Simulation summary

Within PBEsol, LiMgInO3(010) surface [Imm2, #44] (4.3 Å film) is found to have a calculated band gap of 2.09 eV.
Within HISS, Co3Pd [P4/mmm, #123] (remark: doubtful: the cells may be in different spin or electronic states, so their differences needn't come from the stated change) is found to have a largest spin moment on one atom of 2.233 μB.
ZnBi2O4(010) surface [C2/m, #12] (5.1 Å film) was studied in PBEsol, where its calculated band gap equals 1.72 eV.
Within PBEsol, a neutral Y vacancy (site 2 of 2) in YNiB4 [I4/mmm, #139] (24-atom cell, from the pure elements) is found to have a defect formation energy of 5.41 eV.
Within HSE06, a neutral O interstitial in Sc4InAlN6 [P2/m] (24-atom cell, from the pure elements) (remark: doubtful: it includes the strain energy of another functional's geometry) is found to have a defect formation energy of 0.35 eV.
Cu substituting for Ag in Pd5Au2Ag [Pbam] (1 in 4) was studied in r2SCAN, where its substitution energy equals 0.01 eV.
Within HSE06, TaNbMnB4(010) surface [Imm2, #44] (8.0 Å film) is found to have a calculated band gap of 0.00 eV.
A 2D form of ZnTeMoO6 [P2_12_12, #18] (1 layer) was studied in rVV10, where its ionization potential equals 8.10 eV.